Calculated properties

We ran r2SCAN+rVV10 on the fcc Pd (110)/tetragonal SnO₂ (110) interface and found that its shortest film–substrate distance is 2.08 Å and its interface dipole potential is -1.43 eV.

We ran r2SCAN+rVV10 on the hexagonal NiSb (10-10)/tetragonal SnO (001) interface and found that its shortest film–substrate distance is 2.63 Å and its interface dipole potential is 0.55 eV.

We ran r2SCAN+rVV10 on the hexagonal La (0001)/cubic ZnSe₂ (100) interface and found that its shortest film–substrate distance is 2.96 Å and its interface dipole potential is -0.74 eV.

We ran r2SCAN+rVV10 on the rock-salt HoAs (100)/hexagonal perovskite Ba₅Ta₄O₁₅ (0001) interface and found that its shortest film–substrate distance is 2.43 Å and its interface dipole potential is 2.09 eV.

We ran r2SCAN+rVV10 on I4/mmm MoSi2(001) on P21/c HfO2(10-1) and found that its shortest film–substrate distance is 1.65 Å and its interface dipole potential is 0.98 eV.

We ran r2SCAN+rVV10 on the hexagonal YGa₂ (10-11)/cubic CdTe (110) interface and found that its shortest film–substrate distance is 2.59 Å and its interface dipole potential is -0.13 eV.

When the cubic PrB₆ (111)/xenotime TbPO₄ (110) interface is calculated with r2SCAN+rVV10, the shortest film–substrate distance is 1.73 Å and the interface dipole potential is 0.35 eV.

When I-42d ZnSnAs2(100) on F-43m InAs(100), fit 3 is calculated with r2SCAN+rVV10, the shortest cross-interface distance d_min is 2.45 Å.

We ran r2SCAN+rVV10 on the rhombohedral HgIn (11-20)/orthorhombic Si₂CN₄ (100) interface and found that its shortest film–substrate distance is 2.18 Å and its interface dipole potential is -1.26 eV.

We ran r2SCAN+rVV10 on the fcc Co (111)/trigonal SnSe₂ (0001) interface and found that its shortest film–substrate distance is 2.22 Å and its interface dipole potential is -0.20 eV.

When Fm-3m NdS(100) on P42/nmc HfO2(001) is calculated with r2SCAN+rVV10, the shortest film–substrate distance is 2.43 Å and the interface dipole potential is -1.59 eV.

When the tetragonal WSi₂ (101)/cubic Y₂O₃ (110) interface is calculated with r2SCAN+rVV10, the shortest film–substrate distance is 1.72 Å and the interface dipole potential is 3.06 eV.

When the orthorhombic NbB (010)/tetragonal PtS (101) interface is calculated with r2SCAN+rVV10, the shortest film–substrate distance is 2.45 Å and the interface dipole potential is -1.07 eV.

We ran r2SCAN+rVV10 on the hexagonal Ti₂AlC (0001)/monoclinic B₄C (010) interface and found that its shortest film–substrate distance is 2.01 Å.

We ran r2SCAN+rVV10 on the monoclinic PaCl₅ (110)/cubic Si (111) interface and found that its shortest film–substrate distance is 2.20 Å.

When the hexagonal La₁₀Si₈O₃ (10-10)/rhombohedral BaTiF₆ (01-12) interface is calculated with r2SCAN+rVV10, the shortest film–substrate distance is 2.37 Å and the interface dipole potential is -1.70 eV.

We ran r2SCAN+rVV10 on the bcc V (110)/cubic La₂O₃ (110) interface and found that its shortest film–substrate distance is 1.86 Å and its interface dipole potential is 4.31 eV.

We ran r2SCAN+rVV10 on the tetragonal PdHg (101)/orthorhombic GeAsSe (001) interface and found that its shortest film–substrate distance is 2.52 Å and its interface dipole potential is 0.27 eV.

When Fm-3m Rh2P(111) on P-3m1 MgBe2N2(0001) is calculated with r2SCAN+rVV10, the shortest film–substrate distance is 2.30 Å and the interface dipole potential is 0.88 eV.

When the orthorhombic SrRuO₃ (010)/tetragonal InGaP₂ (001) [zincblende (100)] interface is calculated with r2SCAN+rVV10, the shortest film–substrate distance is 1.83 Å and the interface dipole potential is 0.56 eV.

When R-3m HgIn(11-20) on F-43m CdS(100) is calculated with r2SCAN+rVV10, the shortest film–substrate distance is 2.59 Å and the interface dipole potential is -0.24 eV.

We ran r2SCAN+rVV10 on Fm-3m Rh2P(110) on Pnma Ca2GeO4(010) and found that its shortest film–substrate distance is 2.12 Å and its interface dipole potential is 1.80 eV.

When the tetragonal Nb₅Si₃ (110)/cubic ZrO₂ (110) interface is calculated with r2SCAN+rVV10, the shortest film–substrate distance is 2.07 Å and the interface dipole potential is 1.63 eV.

We ran r2SCAN+rVV10 on the cubic ZrMo₂ (110)/orthorhombic Au₂O₃ (010) interface and found that its shortest film–substrate distance is 1.96 Å and its interface dipole potential is -2.75 eV.